We ran LC-ωPBE-D3(BJ)/SMD//B3LYP-D4 with no outer waters on the aqueous conversion of [Pt(C2H4NO2)(OH)(H2O)] (square planar, singlet, ligand bound by 1 amine N and 1 carboxyl O) to [Pt(C2H4NO2)(OH)(H2O)2] (square planar, singlet, ligand bound by 1 amine N) (balanced by liquid water; ligand, in any protonation state: glycinate) (remark: not checked against measurements) and found that its standard Gibbs energy change at 25 °C is 39.4 kJ/mol.
When the aqueous conversion of [Ti(C2O4)(H2O)4]⁺ (octahedral, doublet, ligand bound by 2 carboxyl O) to [Ti(C2O4)(H2O)5]⁺ (pentagonal bipyramidal, doublet, ligand bound by 2 carboxyl O) (balanced by liquid water; ligand, in any protonation state: oxalate) is calculated with r2SCAN-D4/SMD//B3LYP-D4 with no outer waters (remark: not checked against measurements), the standard Gibbs energy change at 25 °C is 10.1 kJ/mol.